Calculated properties

Within r2SCAN meta-GGA, magnesium-doped GaAlAs2 (P-4m2) containing 3.4×10²⁰ cm⁻³ of substitutional Mg_Al (3.12% of that sublattice) (ordered alloy, periodic array of neutral dopants, at the undoped r2SCAN lattice, no spin-orbit coupling) (remark: not checked against measurements) is found to have a carrier group velocity at the Fermi surface divided by that of the pristine host band, corrected for the array's zone folding of 0.94, a Bloch spectral weight of the unfolded band at the Fermi level E_F of 90 %, a Mg-derived fraction of the band at the Fermi level E_F of 0.6 % and a Fermi-surface band character from the original atom on the dopant site, before substitution of 0.2 %.
Within TASK on r2SCAN geometries, α-Ga2O3 (R-3c) with 1.56 % of the Ga atoms substituted by In, i.e. 6.5×10²⁰ In per cm³ (periodic array of neutral dopants, at the undoped r2SCAN lattice, no spin-orbit coupling) (remark: not checked against measurements) is found to have a conduction band velocity normalized to the undoped band's at the level one electron per dopant would reach (corrected for the dopant array's band folding) of 1, an unfolded conduction band (CB) weight at the Fermi level for an electron density equal to the dopant density of 100 %, an In contribution to the conduction band at the energy reached by filling it with one electron per dopant of 1.3 % and a fraction of the conduction band on the replaced host atom prior to doping, at the filling level for one electron per dopant of 0.9 %.
beryllium-doped AlAs (F-43m) with a dopant concentration of 6.8×10²⁰ atoms/cm³ (3.12% of the aluminum replaced) (periodic array of neutral dopants, at the undoped r2SCAN lattice, no spin-orbit coupling) was studied in HSE06 on r2SCAN geometries (remark: not checked against measurements), where its carrier group velocity at the Fermi surface divided by that of the pristine host band, corrected for the array's zone folding equals 1.01, its Bloch spectral weight of the unfolded band at the Fermi level E_F equals 97 %, its Be-derived fraction of the band at the Fermi level E_F equals 1.1 % and its Fermi-surface band character from the original atom on the dopant site, before substitution equals 0.5 %.
BAs (F-43m) with a substitutional carbon concentration of 1.1×10²¹ cm⁻³ (3.12% of the arsenic sublattice) (periodic array of neutral dopants, at the undoped r2SCAN lattice, no spin-orbit coupling) was studied in TASK on r2SCAN geometries (remark: not checked against measurements), where its carrier group velocity at the Fermi surface divided by that of the pristine host band, corrected for the array's zone folding equals 0.99, its Bloch spectral weight of the unfolded band at the Fermi level E_F equals 97 %, its C-derived fraction of the band at the Fermi level E_F equals 1.7 % and its Fermi-surface band character from the original atom on the dopant site, before substitution equals 1.8 %.
InP (F-43m) with a substitutional antimony concentration of 1.2×10²¹ cm⁻³ (6.25% of the phosphorus sublattice) (periodic array of neutral dopants, at the undoped r2SCAN+rVV10 lattice, no spin-orbit coupling) was studied in TASK on r2SCAN geometries (remark: not checked against measurements), where its conduction band velocity normalized to the undoped band's at the level one electron per dopant would reach (corrected for the dopant array's band folding) equals 1.02, its unfolded conduction band (CB) weight at the Fermi level for an electron density equal to the dopant density equals 91 %, its Sb contribution to the conduction band at the energy reached by filling it with one electron per dopant equals 1.6 % and its fraction of the conduction band on the replaced host atom prior to doping, at the filling level for one electron per dopant equals 2.9 %.
HfS2, P-3m1 phase, with 1.04% of S replaced by As (3.1 × 10^20 cm^-3) (bulk layered crystal, periodic array of neutral dopants, at the undoped r2SCAN+rVV10 lattice, no spin-orbit coupling) was studied in r2SCAN on r2SCAN+rVV10 geometries (remark: not checked against measurements), where its valence-band velocity renormalisation factor relative to the pristine band, unfolded, at one hole per dopant equals 0.92, its unfolded valence-band spectral weight retained at the filling level for one hole per dopant atom equals 76 %, its share of the band on As in the valence band at the level that one hole per dopant would reach equals 6.6 % and its valence-band projection onto the replaced host atom prior to doping, at the Fermi level of one hole per dopant equals 1.0 %.
InSb (F-43m) with Al on 3.12% of the In sites (4.5×10²⁰ cm⁻³) (periodic array of neutral dopants, at the undoped r2SCAN+rVV10 lattice, no spin-orbit coupling) was studied in LAK on r2SCAN geometries (remark: not checked against measurements), where its conduction band velocity normalized to the undoped band's at the level one electron per dopant would reach (corrected for the dopant array's band folding) equals 0.99, its unfolded conduction band (CB) weight at the Fermi level for an electron density equal to the dopant density equals 99 %, its Al contribution to the conduction band at the energy reached by filling it with one electron per dopant equals 1.1 % and its fraction of the conduction band on the replaced host atom prior to doping, at the filling level for one electron per dopant equals 1.6 %.
c-SrTiO3:Hf (Pm-3m) with Hf_Ti on 12.5% of Ti sites, 2.1×10²¹ cm⁻³ (periodic array of neutral dopants, at the undoped r2SCAN lattice, no spin-orbit coupling) was studied in LAK on r2SCAN geometries (remark: not checked against measurements; forms that distort the whole host were lower), where its conduction band velocity normalized to the undoped band's at the level one electron per dopant would reach (corrected for the dopant array's band folding) equals 0.97, its unfolded conduction band (CB) weight at the Fermi level for an electron density equal to the dopant density equals 95 %, its Hf contribution to the conduction band at the energy reached by filling it with one electron per dopant equals 3.3 % and its fraction of the conduction band on the replaced host atom prior to doping, at the filling level for one electron per dopant equals 12 %.